Simulation summary

When zinc blende GaN co-doped with 16.7% Li and 16.7% Ta on the cation sites (fully relaxed Ga$_{32}$Li$_8$Ta$_8$N$_{48}$ supercell, one special quasi-random structure) is calculated with r2SCAN+rVV10 (remark: the same calculation in HSE06 missed its lab check), the computed bandgap energy (counting any defect levels) is 1.25 eV.
We ran harmonic transition-state theory on RPBE//rev-vdW-DF2 on the reaction Ir(C2H4)2(acac)* → Ir(C2H4)(acac)* + C2H4* on Ir(111) precovered with 7.4 O per nm² (1.61 nm² cell, acac: acetylacetonate) (remark: may be too fast, as any rise to the separated fragments isn't counted; the reactant is unbound in this method, so this means little) and found that its log10 k$_{fwd}$ (s⁻¹) at 200 °C is 7.7, its log10 k$_{fwd}$ (s⁻¹) at 300 °C is 9.1 and its log10 k$_{fwd}$ (s⁻¹) at 400 °C is 10.1.
When the aqueous oxidation of the Si-Ge bond of SiH2(OH)-GeH3 (a cluster model of SiGe) by peracetic acid with HF (3 further explicit waters, etchant at 1 mol/L, its parts already together, multistep oxidation) is calculated with ωB97M-V/SMD//B3LYP-D4 (remark: this method missed its lab check; ωB97M-V's barriers for Ge and SiGe are far above those from measured etch rates), the Gibbs free energy barrier at 25 °C (largest rise from the reactants or any preceding minimum) is 81.3 kJ/mol and the per-bond log10 TST rate (rate in s⁻¹) for 1 M preassociated etchant at T = 25 °C is -1.4.
When the reaction SiCl$_4$* → SiCl$_3$* + Cl* on Si-terminated CoSi$_2$(111) precovered with 6.3 CH$_2$CHCH$_2$ per nm² (in-plane cell area 1.12 nm²) is calculated with r2SCAN+rVV10//rev-vdW-DF2 (remark: the same calculation in rev-vdW-DF2 missed its lab check on clean surfaces' barriers; the barrier may be too high, as the path starts above the reactants' lowest state; the surface itself rearranges; the layer rearranges into a higher form than its reference, and a lower one may exist; the search may have missed a lower arrangement of the layer; the barrier may be too low, as DFT didn't follow the whole path), the apparent activation barrier, referenced to the gas-phase reactant is 2.18 eV.
We ran ωB97M-V//r2SCAN+rVV10 on the ligand transfer F* + AlH(CH3)2 → H* + AlF(CH3)2, which hands H to a top Zr atom (originally bonded to 5 F and 3 O) on fluorinated ($\bar{1}$11)-oriented slab of monoclinic ZrO$_2$ with 18.0 × 10¹⁴ fluorine atoms per cm² (surface area of 1.33 nm² per cell) (remark: not checked against measurements; the starting site has a lower form; the surface is metastable, as it has a lower form) and found that its adsorption energy of the reactant in the initial state, negative when bound is -1.70 eV, its ΔE from separated reactants to adsorbed products, prior to desorption is -1.12 eV and its net reaction energy including product desorption, relative to the separated reactants, for the lowest-energy surface form found is -0.01 eV.
We ran r2SCAN on HSE06 geometries on the $\mathrm{Sn_{Si}}$-$\mathrm{Cu_{i}}$ complex in Si (charge 0, spin 1/2, about C2v symmetry, nucleus: Cu with 9 Si at 2.44 to 2.79 Å and 1 Sn at 2.77 Å, part of the defect and with the most spin) (remark: transition-metal guests' couplings missed their lab check; probably depends on the cell's size) and found that its isotropic hyperfine coupling constant a$_{iso}$ for ⁶³Cu is 1405 MHz and its ⁶³Cu anisotropic hyperfine constant b (A∥ = a + 2b) is 0.27 MHz.
We ran HSE06-D3(BJ)//r2SCAN+rVV10 on the reaction C(CH3)3* → H* + CH2C(CH3)2(g) (β-hydride elimination; the group's β H atom goes to the In atom that bore the alkyl) at two bonded surface atoms (In-C(CH3)3 and bare P) on InP(111)A-2×2, otherwise clean (A = 1.80 nm² per surface cell) (remark: not checked against measurements; the saddle covers only part of the step) and found that its activation barrier relative to the start of the reaction pathway is 1.60 eV and its activation energy of the reverse reaction starting from the adsorbed products is 0.87 eV.
When a C atom (bonded to 3 H and Ga) of intact adsorbed GaMe3 on bare W(110) (coverage 0.88 per nm²) is calculated with r2SCAN ΔSCF on r2SCAN+rVV10 geometries (remark: not checked against measurements; at best metastable, as a reacted form is lower), the chemical shift ΔE$_b$ of the C 1s core level, vacuum-referenced by adding the adsorbate-free surface's work function, relative to C bound to 3 H and Ga in an isolated Ga(CH3)3 molecule is -1.36 eV, the initial-state part of the C 1s shift (relative to C bonded to 3 H and Ga in gaseous GaMe3, after adding the adsorbate-free surface's work function) is 0.95 eV and the final-state (screening) part of the C 1s shift (relative to C bonded to 3 H and Ga in gaseous GaMe3, after adding the adsorbate-free surface's work function) is -2.31 eV.
When H$_3$O⁺-assisted hydrolysis of TiF$_3$–OTi(OH)$_3$ (a cluster mimicking TiO$_2$) at the Ti–O bond in water (3 additional explicit water molecules, 1 M etchant, hydrolysis) is calculated with PBE0-D3(BJ)/SMD//B3LYP-D4 (remark: this method missed its lab check; the metal has fewer neighbors than in many solids, so may react far more easily than its film; the metal may hold too few waters; ωB97M-V's barriers on metals are below measured ones; forms with a further bridge, which can be much lower, were left out), the Gibbs free energy barrier at 25 °C (largest rise from the reactants or any preceding minimum) is 51.9 kJ/mol and the log10 of the Eyring rate constant per bond (s⁻¹) at 25 °C and 1 M etchant is 3.7.
When Sn substituting for Zr in amorphous Ru$_{50}$Zr$_{50}$ (sample mean, one value per site) is calculated with r2SCAN (remark: not checked against measurements; a learned potential made the glass; only 1 site gave a value), the formation energy of the substitutional atom, bulk Sn and Zr references is 0.56 eV.
We ran PBEsol on Si on Te's site in ZnTe (F-43m) (charge -2) (remark: its small supercell probably lowers the symmetry) and found that its Si–Zn distance to the 4 nearest Zn neighbors is 2.32 Å and its stretching force constant between silicon and each of its 4 nearest zinc atoms is 7.3 eV/Å².
When atomic H on acac-precovered Ru(10$\bar{1}$5) (2.4 acac/nm²) (1.69 nm² cell, acac: acetylacetonate) is calculated with optB88-vdW//rev-vdW-DF2 (remark: the same calculation in rev-vdW-DF2 missed its lab check on clean surfaces), the formation energy referenced to gas-phase H$_2$ is -0.49 eV.